At the HSE06 (relaxed in HSE06) level, F on O's site in amorphous InGaZnO4 (at an O site originally bonded to Ga at 1.85 Å, Zn at 2.05 Å, In at 2.16 Å, In at 2.55 Å) (remark: a learned potential made the glass; not checked against measurements; one site in one model) shows a (+/-) charge transition level below the CBM of -0.65 eV.
At the optB88-vdW//rev-vdW-DF2 level, the reaction RhCl(PF3)2* + Si* → Rh(PF3)2* + SiCl* on Rh(111) precovered with 10.2 Si per nm² (surface cell area 1.57 nm²) (remark: the same calculation in rev-vdW-DF2 missed its lab check on clean surfaces' barriers; an adsorbed state may be short-lived; it may split as it lands; the surface itself rearranges; the barrier may be too low, as DFT didn't follow the whole path) shows a ΔE‡ from the separately adsorbed reactants of 0.47 eV.
According to PW6B95-D3(BJ)//ωB97X-D3(BJ), the gas-phase reaction Si(CH3)3(N(CH3)2) + SiF(OH)(OSiH3)2 → Si(CH3)3(OSiF(OSiH3)2) + HN(CH3)2 (second reactant: a molecular model of a silanol beside a fluoride; surface modeled: silica) (remark: not checked against measurements) has a 298 K reaction enthalpy of -79.7 kJ mol⁻¹.
According to LAK on r2SCAN geometries, an O atom (neighbours In at 2.07 Å (which has 3 O), In at 2.09 Å (4 O), In at 2.20 Å (6 O); 2.14 Å from the defect) at an O vacancy (charge +1; the missing O was bonded to 2 In and 2 Zn; nearest metals In at 1.8 Å, Zn at 2.3 Å, Zn at 2.6 Å, In at 2.6 Å and Zn at 3.3 Å) in amorphous indium zinc oxide with an atomic In:Zn ratio of 2:1 (remark: a learned potential made the glass; it may ionize in a larger cell; this form is never the stable one in HSE06) has a l = 0 component of the spin population in the atom's PAW augmentation sphere of 0.008 electrons and a p contribution to the atom's net spin in its projector augmented-wave (PAW) sphere of 0.086 electrons.
At the PBEsol level, the hcp Ru(0001) / 4 atomic planes of bcc Ta(110) / CsCl-type NiAl(110) junction (listed from the bottom up, matched at 15:12:8 surface cells, strained by up to 2.5%, each crystal's close-packed rows turned from the last one's by 4° then 4°) (remark: the same calculation in r2SCAN missed its lab check; an idealized interface) shows a work of adhesion (between the lower Ru and the Ta) of 5.43 J/m² and a Dupré work of adhesion W_A between Ta and the NiAl on top of it of 3.68 J m-2.
According to LAK on r2SCAN geometries, a Zn atom (neighbours O at 1.90, 2.04 and 2.20 Å; nearest metal Zn at 2.71 Å; 1.8 Å from the defect) with the most spin in its sphere at an O vacancy (charge +1; the missing O was bonded to 4 Zn; nearest metals Zn at 1.8 Å, Zn at 2.1 Å, Zn at 2.3 Å, Zn at 2.6 Å and Zn at 3.6 Å) in amorphous indium zinc oxide with an atomic In:Zn ratio of 1:5 (remark: not checked against measurements; a learned potential made the glass; it may ionize in a larger cell; the isotropic part lacks core polarization; this form is never the stable one in HSE06) has an isotropic value of the ⁶⁷Zn hyperfine A tensor of 266 MHz, a smallest-magnitude principal component of the zinc-67 hyperfine interaction of 257 MHz, a principal ⁶⁷Zn hyperfine coupling constant of intermediate magnitude of 258 MHz and a largest-magnitude principal value of the ⁶⁷Zn hyperfine tensor of 282 MHz.
At the r2SCAN+rVV10 level, atomic Cl adsorbed on β-Si3N4(0001) with 6.0 Si-H and 6.0 NH per nm² (0.67 adsorbates per nm²) (remark: not checked against measurements; the gap nearly closes, so it's sensitive to the cell and method) shows an adsorption energy E_ads (negative = exothermic) of -1.14 eV and an adsorption energy referenced to half a gas-phase Cl2 molecule of 0.17 eV.
At the HSE06 level, an intact N2 molecule in the interstitial space of amorphous In–Ga–Zn oxide (In/Ga/Zn = 3/1/2) (next to a void, where at charge 0 it settles as molecular N2, one N forming a 2.27 Å bond to Zn and the other lacking metal bonds, Fermi level at the bottom of the conduction band, N2 gas as the reference state) (remark: a learned potential made the glass; not checked against measurements; without dispersion; one site in one model) shows a formation energy in charge state 0 of 1.39 eV.